Simulation summary

Q: What does WC give for a Ta2W(001) slab (#139) (9.8 Å thick layer)?
A: The calculated VBM–CBM gap is 0.0 eV.

Q: What does SCAN give for a substitutional Fe impurity at the Cu site (site 2 of 4) in Cu3Pt2 (#123) (Fe doping level: 16.7%)?
A: The density of states within about 0.4 eV of the Fermi energy is 0.525 states/eV per atom, the spin polarization around the Fermi energy is -15.84 %, the total magnetization of the cell is 3.968 Bohr magnetons and the largest on-site spin moment is 3.326 Bohr magnetons.

Q: What does HSE12s give for a C3FeLa3(001) slab (#63) (8.2 Å thick layer)?
A: The density of states within about 0.2 eV of the Fermi energy is 0.315 states/eV per atom, the spin polarization around the Fermi energy is 13.10 % and the largest on-site spin moment is 2.361 Bohr magnetons.

Q: What does HSE06+D3(BJ) give for Pt3Se7TeTi (#8) (remark: doubtful: it includes the strain energy of another functional's geometry)?
A: The enthalpy of formation is -0.6 eV atom⁻¹.